{"compound": "Ca2ZnBi2", "space_group": "Cmc2_1, no. 36", "method": "r2SCAN+rVV10", "CBM effective mass [m_0]": 0.29}
{"compound": "C26H28O2S4", "space_group": "P-1, no. 2", "method": "r2SCAN+rVV10", "CBM effective mass [m_0]": 1.20}
{"compound": "Na2TlAg3Br6", "space_group": "C2/m", "method": "r2SCAN+rVV10", "CBM effective mass [m_0]": 0.69}
{"compound": "Sr5Ga2As6", "space_group": "Pbam, no. 55", "method": "r2SCAN+rVV10", "CBM effective mass [m_0]": 0.31}
{"compound": "LiP4N7", "space_group": "C2/c, no. 15", "method": "r²SCAN", "CBM effective mass [m_0]": 0.75}
{"compound": "DyCd2SbO6", "space_group": "R3, no. 146", "method": "r²SCAN", "CBM effective mass [m_0]": 0.30}
{"compound": "RaSnTeO6", "space_group": "P312", "method": "r²SCAN", "CBM effective mass [m_0]": 0.43}
{"compound": "C7H12Li2O11S", "space_group": "P-1, no. 2", "method": "r2SCAN+rVV10", "CBM effective mass [m_0]": 17.00}
{"compound": "Ba2MnF6", "space_group": "P-3m1, no. 164", "method": "r2SCAN+U", "CBM effective mass [m_0]": 0.55}
{"compound": "Tl2BaTa2O7", "space_group": "I4/mmm, no. 139", "method": "r²SCAN", "CBM effective mass [m_0]": 0.48}
{"compound": "Na2MgO2", "space_group": "P2_1/c, no. 14", "method": "r²SCAN", "CBM effective mass [m_0]": 0.40}
{"compound": "orthorhombic antiperovskite Ca3AsN", "method": "r²SCAN", "CBM effective mass [m_0]": 0.45}
{"compound": "SrCoAsO6", "space_group": "P312, no. 149", "method": "r2SCAN+U", "CBM effective mass [m_0]": 5.50}
{"compound": "LiSc3Pu3S8", "space_group": "R-3m, no. 166", "method": "r²SCAN", "CBM effective mass [m_0]": 3.30}
{"compound": "Ca6Bi3P", "space_group": "C2/m", "method": "r2SCAN+rVV10", "CBM effective mass [m_0]": 0.17}
{"compound": "RbSb2F7", "space_group": "P2_1/c, no. 14", "method": "r2SCAN+rVV10", "CBM effective mass [m_0]": 1.70}
{"compound": "ErAsTe", "space_group": "Pnma, no. 62", "method": "r²SCAN", "CBM effective mass [m_0]": 0.20}
{"compound": "calcium metastannate (CaSnO3)", "space_group": "I4/mcm, no. 140", "method": "r²SCAN", "CBM effective mass [m_0]": 0.33}
{"compound": "C10H18Cu2N4O10", "space_group": "P-1, no. 2", "method": "r2SCAN+rVV10", "CBM effective mass [m_0]": 21.00}
{"compound": "SbI5Cl6", "space_group": "P-1, no. 2", "method": "r2SCAN+rVV10", "CBM effective mass [m_0]": 1.60}
{"compound": "CsIr(SO4)2", "space_group": "C2/m", "method": "r²SCAN", "CBM effective mass [m_0]": 1.80}
{"compound": "LiInSnSe4", "space_group": "I-4, no. 82", "method": "r2SCAN+rVV10", "CBM effective mass [m_0]": 0.27}
{"compound": "Rb2SnBr4", "space_group": "Cmmm, no. 65", "method": "r2SCAN+rVV10", "CBM effective mass [m_0]": 0.84}
{"compound": "InTiVCl6", "space_group": "C2/c, no. 15", "method": "r2SCAN+U+rVV10", "CBM effective mass [m_0]": 15.00}
{"compound": "potassium acid fluoride (KHF2)", "space_group": "R-3m, no. 166", "method": "r²SCAN", "CBM effective mass [m_0]": 0.66}
{"compound": "Cs2K2ZnSb2", "space_group": "R-3m, no. 166", "method": "r2SCAN+rVV10", "CBM effective mass [m_0]": 0.29}
{"compound": "FrAgMgS2", "space_group": "Cmme, no. 67", "method": "r2SCAN+rVV10", "CBM effective mass [m_0]": 0.48}
{"compound": "indium orthotantalate (InTaO4)", "space_group": "Pbcn, no. 60", "method": "r²SCAN", "CBM effective mass [m_0]": 1.20}
{"compound": "C14H13IN2PdS", "space_group": "P-1", "method": "r2SCAN+rVV10", "CBM effective mass [m_0]": 16.00}
{"compound": "Cs2Cd3Br8", "space_group": "C2/m, no. 12", "method": "r2SCAN+rVV10", "CBM effective mass [m_0]": 0.41}
{"compound": "Cu2HgSnTe4", "space_group": "I-42m, no. 121", "method": "HSE06 with spin–orbit coupling", "CBM effective mass [m_0]": 0.17}
{"compound": "BaSn2O3", "space_group": "C2/c, no. 15", "method": "r²SCAN", "CBM effective mass [m_0]": 0.65}